Computed values

r2SCAN+U predicts that NaInWF6 (No. 163) has a F 2p electron count per atom (filled states) of 5.6 and an occupied F 2p band center relative to the valence band maximum of -5.29 eV. r2SCAN+rVV10 gives C4H6Cl2CuN2O2 (No. 7) a N 2p electron count per atom (filled states) of 3.4, an occupied N 2p band center relative to the valence band maximum of -5.74 eV, a H 1s electron count per atom (filled states) of 0.5, an occupied H 1s band center relative to the valence band maximum of -6.94 eV, a Cl 3p electron count per atom (filled states) of 5.6 and an occupied Cl 3p band center relative to the valence band maximum of -1.76 eV. r2SCAN+U predicts that FrMgCoF6 (No. 74) has a Co 3d electron count per atom (filled states) of 6.6, an occupied Co 3d band center relative to the valence band maximum of -4.28 eV, a F 2p electron count per atom (filled states) of 5.8 and an occupied F 2p band center relative to the valence band maximum of -1.89 eV. DFT-r2SCAN gives Sc3Mg2Zr3 (Immm) a Sc 3d electron count per atom (filled states) of 1.8, a barycentre of the filled part of the Sc 3d band referenced to the Fermi energy of -1.03 eV, a Zr 4d electron count per atom (filled states) of 3.3 and a barycentre of the filled part of the Zr 4d band referenced to the Fermi energy of -1.10 eV. DFT-r2SCAN predicts that Y2PdSn (No. 11) has a Sn 5p electron count per atom (filled states) of 3.3 and a barycentre of the filled part of the Sn 5p band referenced to the Fermi energy of -2.17 eV. DFT-r2SCAN gives Gd4RhIn (F-43m) an In 5s electron count per atom (filled states) of 1.1, a barycentre of the filled part of the In 5s band referenced to the Fermi energy of -5.60 eV, an In 5p electron count per atom (filled states) of 2.3 and a barycentre of the filled part of the In 5p band referenced to the Fermi energy of -1.99 eV. DFT-r2SCAN gives Fe3Ir3Ga2 (Pmmm) a Fe 3d electron count per atom (filled states) of 6.6, a barycentre of the filled part of the Fe 3d band referenced to the Fermi energy of -3.25 eV, an Ir 5d electron count per atom (filled states) of 8.1, a barycentre of the filled part of the Ir 5d band referenced to the Fermi energy of -3.49 eV, a Ga 4s electron count per atom (filled states) of 1.1 and a barycentre of the filled part of the Ga 4s band referenced to the Fermi energy of -8.28 eV. r2SCAN+U gives Rb4CaNp3O12 (No. 229) a Rb 4p electron count per atom (filled states) of 5.9, an occupied Rb 4p band center relative to the valence band maximum of -8.72 eV, a Np 6d electron count per atom (filled states) of 1.7, an occupied Np 6d band center relative to the valence band maximum of -2.86 eV, a Np 5f electron count per atom (filled states) of 3.6 and an occupied Np 5f band center relative to the valence band maximum of -1.25 eV. r2SCAN+rVV10 predicts that BaCoGe (No. 67) has a Ge 4p electron count per atom (filled states) of 3.6 and a barycentre of the filled part of the Ge 4p band referenced to the Fermi energy of -2.63 eV. DFT-r2SCAN gives ZrSb2 (No. 140) a Zr 4d electron count per atom (filled states) of 3.2, a barycentre of the filled part of the Zr 4d band referenced to the Fermi energy of -2.24 eV, a Sb 5s electron count per atom (filled states) of 1.6, a barycentre of the filled part of the Sb 5s band referenced to the Fermi energy of -9.55 eV, a Sb 5p electron count per atom (filled states) of 3.4 and a barycentre of the filled part of the Sb 5p band referenced to the Fermi energy of -3.00 eV. r2SCAN+rVV10 predicts that Ba3AsAt2 (No. 12) has a Ba 5p electron count per atom (filled states) of 5.9, a barycentre of the filled part of the Ba 5p band referenced to the Fermi energy of -14.94 eV, an As 4s electron count per atom (filled states) of 1.8, a barycentre of the filled part of the As 4s band referenced to the Fermi energy of -10.23 eV, an As 4p electron count per atom (filled states) of 5.0 and a barycentre of the filled part of the As 4p band referenced to the Fermi energy of -2.31 eV. DFT-r2SCAN predicts that Sr2Pt4ZnIn3 (No. 115) has a Pt 5d electron count per atom (filled states) of 9.2, a barycentre of the filled part of the Pt 5d band referenced to the Fermi energy of -3.06 eV, a Zn 3d electron count per atom (filled states) of 10, a barycentre of the filled part of the Zn 3d band referenced to the Fermi energy of -7.15 eV, an In 5s electron count per atom (filled states) of 1.4 and a barycentre of the filled part of the In 5s band referenced to the Fermi energy of -5.99 eV. DFT-r2SCAN gives Sc3NS2 (No. 164) a Sc 3d electron count per atom (filled states) of 1.7, a barycentre of the filled part of the Sc 3d band referenced to the Fermi energy of -3.53 eV, a N 2p electron count per atom (filled states) of 4.3, a barycentre of the filled part of the N 2p band referenced to the Fermi energy of -4.20 eV, a S 3p electron count per atom (filled states) of 4.8 and a barycentre of the filled part of the S 3p band referenced to the Fermi energy of -5.49 eV. DFT-r2SCAN gives Cs2KCo(CN)6 (No. 14) a Cs 5p electron count per atom (filled states) of 6.0, an occupied Cs 5p band center relative to the valence band maximum of -6.04 eV, a K 3p electron count per atom (filled states) of 6.0, an occupied K 3p band center relative to the valence band maximum of -10.52 eV, a Co 3d electron count per atom (filled states) of 7.6 and an occupied Co 3d band center relative to the valence band maximum of -1.47 eV. r2SCAN+rVV10 gives Rb2TeBr4F2 (C2/m) a Rb 4p electron count per atom (filled states) of 6.0, an occupied Rb 4p band center relative to the valence band maximum of -9.61 eV, a Te 5s electron count per atom (filled states) of 1.9, an occupied Te 5s band center relative to the valence band maximum of -9.79 eV, a Te 5p electron count per atom (filled states) of 2.0 and an occupied Te 5p band center relative to the valence band maximum of -4.94 eV. r2SCAN+rVV10 gives C14H12BClN2O2 (No. 12) a C 2p electron count per atom (filled states) of 2.8, an occupied C 2p band center relative to the valence band maximum of -4.43 eV, a H 1s electron count per atom (filled states) of 0.7, an occupied H 1s band center relative to the valence band maximum of -5.59 eV, a B 2p electron count per atom (filled states) of 1.3 and an occupied B 2p band center relative to the valence band maximum of -3.99 eV. DFT-r2SCAN predicts that Cs2CrO4 (No. 62) has a Cs 5p electron count per atom (filled states) of 5.9, an occupied Cs 5p band center relative to the valence band maximum of -5.98 eV, a Cr 3d electron count per atom (filled states) of 3.9, an occupied Cr 3d band center relative to the valence band maximum of -3.06 eV, an O 2p electron count per atom (filled states) of 4.8 and an occupied O 2p band center relative to the valence band maximum of -1.51 eV. DFT-r2SCAN gives NaLaTc2O8 (No. 82) a La 5d electron count per atom (filled states) of 1.1, an occupied La 5d band center relative to the valence band maximum of -5.54 eV, a La 4f electron count per atom (filled states) of 0.2, an occupied La 4f band center relative to the valence band maximum of -4.35 eV, a Tc 4d electron count per atom (filled states) of 4.4 and an occupied Tc 4d band center relative to the valence band maximum of -6.42 eV. r2SCAN+rVV10 predicts that MgIn2S4 (No. 166) has an In 5s electron count per atom (filled states) of 0.9, an occupied In 5s band center relative to the valence band maximum of -6.47 eV, an In 5p electron count per atom (filled states) of 1.5, a S 3p electron count per atom (filled states) of 4.8 and an occupied S 3p band center relative to the valence band maximum of -2.26 eV. DFT-r2SCAN predicts that Pu2Ni2Sn (No. 127) has a Sn 5s electron count per atom (filled states) of 1.2, a barycentre of the filled part of the Sn 5s band referenced to the Fermi energy of -7.71 eV, a Sn 5p electron count per atom (filled states) of 2.4 and a barycentre of the filled part of the Sn 5p band referenced to the Fermi energy of -2.76 eV. DFT-r2SCAN predicts that HfMo2 (No. 194) has a Hf 5d electron count per atom (filled states) of 2.8, a barycentre of the filled part of the Hf 5d band referenced to the Fermi energy of -1.75 eV, a Mo 4d electron count per atom (filled states) of 5.2 and a barycentre of the filled part of the Mo 4d band referenced to the Fermi energy of -2.32 eV. DFT-r2SCAN gives Ca4Al3Si (No. 25) an Al 3p electron count per atom (filled states) of 2.9, a barycentre of the filled part of the Al 3p band referenced to the Fermi energy of -1.64 eV, a Si 3p electron count per atom (filled states) of 3.8 and a barycentre of the filled part of the Si 3p band referenced to the Fermi energy of -2.06 eV. DFT-r2SCAN predicts that Zr4TaRu5 (No. 123) has a Zr 4d electron count per atom (filled states) of 2.9, a barycentre of the filled part of the Zr 4d band referenced to the Fermi energy of -3.15 eV, a Ta 5d electron count per atom (filled states) of 3.7, a barycentre of the filled part of the Ta 5d band referenced to the Fermi energy of -3.70 eV, a Ru 4d electron count per atom (filled states) of 7.4 and a barycentre of the filled part of the Ru 4d band referenced to the Fermi energy of -3.13 eV. r2SCAN+rVV10 predicts that C22H32N4O4 (No. 2) has a N 2p electron count per atom (filled states) of 3.9 and an occupied N 2p band center relative to the valence band maximum of -5.66 eV. DFT-r2SCAN gives Na2Cd(PO4)F (No. 62) a Cd 4d electron count per atom (filled states) of 9.9, an occupied Cd 4d band center relative to the valence band maximum of -6.08 eV, a P 3p electron count per atom (filled states) of 1.1, an occupied P 3p band center relative to the valence band maximum of -4.63 eV, an O 2p electron count per atom (filled states) of 5.1 and an occupied O 2p band center relative to the valence band maximum of -2.48 eV. DFT-r2SCAN gives Ta8Nb2Al (No. 2) a Ta 5d electron count per atom (filled states) of 4.0, a barycentre of the filled part of the Ta 5d band referenced to the Fermi energy of -1.80 eV, a Nb 4d electron count per atom (filled states) of 4.3, a barycentre of the filled part of the Nb 4d band referenced to the Fermi energy of -1.73 eV, an Al 3p electron count per atom (filled states) of 2.4 and a barycentre of the filled part of the Al 3p band referenced to the Fermi energy of -3.11 eV. DFT-r2SCAN gives Sc2MgIn2 (P4/mbm) a Sc 3d electron count per atom (filled states) of 1.8, a barycentre of the filled part of the Sc 3d band referenced to the Fermi energy of -1.24 eV, an In 5s electron count per atom (filled states) of 1.3, a barycentre of the filled part of the In 5s band referenced to the Fermi energy of -5.87 eV, an In 5p electron count per atom (filled states) of 2.8 and a barycentre of the filled part of the In 5p band referenced to the Fermi energy of -2.17 eV. DFT-r2SCAN predicts that LaPd2Cu3 (Cmmm) has a La 5d electron count per atom (filled states) of 2.1, a barycentre of the filled part of the La 5d band referenced to the Fermi energy of -3.08 eV, a La 4f electron count per atom (filled states) of 0.2, a barycentre of the filled part of the La 4f band referenced to the Fermi energy of -2.45 eV, a Pd 4d electron count per atom (filled states) of 9.4 and a barycentre of the filled part of the Pd 4d band referenced to the Fermi energy of -3.20 eV. r2SCAN+rVV10 predicts that Tl3InNp2S6 (No. 12) has a Np 6d electron count per atom (filled states) of 1.9, a Np 5f electron count per atom (filled states) of 4.2, a barycentre of the filled part of the Np 5f band referenced to the Fermi energy of -0.74 eV, a S 3p electron count per atom (filled states) of 4.6 and a barycentre of the filled part of the S 3p band referenced to the Fermi energy of -3.32 eV. DFT-r2SCAN predicts that Y4Al3 (No. 191) has an Y 4d electron count per atom (filled states) of 2.1, a barycentre of the filled part of the Y 4d band referenced to the Fermi energy of -1.18 eV, an Al 3p electron count per atom (filled states) of 2.3 and a barycentre of the filled part of the Al 3p band referenced to the Fermi energy of -2.28 eV. DFT-r2SCAN gives LaY3Co2 (No. 12) a La 5d electron count per atom (filled states) of 2.5, a barycentre of the filled part of the La 5d band referenced to the Fermi energy of -1.53 eV, a La 4f electron count per atom (filled states) of 0.2, a barycentre of the filled part of the La 4f band referenced to the Fermi energy of -1.30 eV, an Y 4d electron count per atom (filled states) of 2.0 and a barycentre of the filled part of the Y 4d band referenced to the Fermi energy of -1.32 eV. DFT-r2SCAN predicts that Ba8In3 (No. 2) has a Ba 5p electron count per atom (filled states) of 6.0, a barycentre of the filled part of the Ba 5p band referenced to the Fermi energy of -14.57 eV, an In 5s electron count per atom (filled states) of 1.7, a barycentre of the filled part of the In 5s band referenced to the Fermi energy of -4.86 eV, an In 5p electron count per atom (filled states) of 3.6 and a barycentre of the filled part of the In 5p band referenced to the Fermi energy of -0.84 eV.